DFT results

compound  symmetry  system  theory  remark  result
orthorhombic W4TaTi  Cmmm  -  r²SCAN  -  density of states within about 0.2 eV of the Fermi level 0.664 states/eV per atom
rhombohedral ordered GaP0.2Sb0.8  R3m  on the lattice of In5PSb4  rMS-RPBEl  -  density of states within about 0.2 eV of the Fermi level 0.065 states/eV per atom
monoclinic SnSTe  C2/m  -  r2SCAN+rVV10  -  density of states within about 0.2 eV of the Fermi level 0.161 states/eV per atom
Hf2WCu  P4/mmm  -  GGA-PBEsol  -  density of states within about 0.2 eV of the Fermi level 0.874 states/eV per atom; mean Fermi velocity 4.045 10⁵ m/s; shear modulus (Hill average) 60.37 GPa; Young's modulus (Hill average) 160.3 GPa; elastic constant C11 235.4 GPa; elastic constant C12 142.2 GPa
cubic AuCo4Lu  F-43m  -  r2SCAN+rVV10  doubtful  density of states within about 0.2 eV of the Fermi level 0.924 states/eV per atom
monoclinic MoW4Nb  C2/m  -  r²SCAN  -  density of states within about 0.2 eV of the Fermi level 0.374 states/eV per atom
tetragonal AgZr2Hf  P4/mmm  -  BEEF-vdW  -  density of states within about 0.2 eV of the Fermi level 0.861 states/eV per atom; mean Fermi velocity 2.689 10⁵ m/s
Y2PdSn  Amm2  -  OFR2  -  density of states within about 0.2 eV of the Fermi level 0.564 states/eV per atom; mean Fermi velocity 3.358 10⁵ m/s
cubic Ni4HfMg  F-43m  -  r²SCAN  -  density of states within about 0.2 eV of the Fermi level 0.669 states/eV per atom; Drude plasma energy (mean over directions) 3.403 eV; resistivity times mean free path, ρλ (mean over directions) 12.52 10⁻¹⁶ Ω m²
trigonal Ga2Pd2ScBa  P-3m1  on the lattice of BaYPd2Ga2  HSE06  -  density of states within about 0.2 eV of the Fermi level 0.671 states/eV per atom
orthorhombic Al2B3As3Sb2  Imm2  at 16 GPa  MS1  doubtful: the result may owe much to the strain of another method's geometry  density of states within about 0.2 eV of the Fermi level 0.178 states/eV per atom
tetragonal ScAu4  I4/m  -  r2SCAN+SOC  -  density of states within about 0.2 eV of the Fermi level 0.263 states/eV per atom